Computed values

Task: estimate the DFT-PBEsol result for a neutral Ag-on-Zn antisite (site 3 of 3) in Sr2AgZn4Ga3 (space group P-4m2) (30-atom cell).
Answer: near-Fermi-level density of states (DOS, window half-width ≈ 0.4 eV) 0.424 states/eV per atom

Task: estimate the hybrid DFT (HSE06) result for a Co-for-Rh substitution (CoRh) (12-fold site) in LaSc$_{2}$Rh$_{9}$ (space group C2/m) (1 in every 27 substituted).
Answer: near-Fermi-level density of states (DOS, window half-width ≈ 0.4 eV) 0.603 states/eV per atom, spin polarization near the Fermi level 0.36 %, net spin magnetic moment per cell 1.664 μ_B and highest spin magnetic moment among all atomic sites 2.342 μ_B

Task: estimate the SCAN result for RuO$_{2}$ (ruthenium dioxide) (space group P4$_{2}$/mnm).
Answer: near-Fermi-level density of states (DOS, window half-width ≈ 0.4 eV) 0.579 states/eV per atom

Q: What does r²SCAN+SOC give for a neutral Pd vacancy (site 3 of 3) in Pt2Pd5Al (space group Pbam) (32-atom cell)?
A: The near-Fermi-level density of states (DOS, window half-width ≈ 0.4 eV) is 0.954 states/eV per atom.

Q: What does hybrid DFT (HSE06) give for a neutral Pt-on-Ag antisite (PtAg) in MnPt$_{2}$Ag (space group P4/mmm) (32-atom host supercell)?
A: The near-Fermi-level density of states (DOS, window half-width ≈ 0.4 eV) is 0.331 states/eV per atom, the net spin magnetic moment per cell is 0.000 μ_B and the highest spin magnetic moment among all atomic sites is 4.345 μ_B.

Q: What does TM give for ZnRu$_{7}$Si$_{8}$ (space group Fd$\bar{3}$m) (far configuration)?
A: The near-Fermi-level density of states (DOS, window half-width ≈ 0.4 eV) is 0.242 states/eV per atom.

Task: estimate the AM05 result for Ru3CuAl8 (space group Immm).
Answer: near-Fermi-level density of states (DOS, window half-width ≈ 0.4 eV) 0.254 states/eV per atom

Task: estimate the HSEsol result for Nb substituting for Cr in TaCr2 (space group Fd-3m) (1 in 16).
Answer: near-Fermi-level density of states (DOS, window half-width ≈ 0.4 eV) 0.538 states/eV per atom